Co4As3P (space group Pm)
functional: r2SCAN meta-GGA
mean Bader effective charge QB of Co: 0.20 e
mean Bader effective charge QB of As: -0.17 e
mean Bader effective charge QB of P: -0.32 e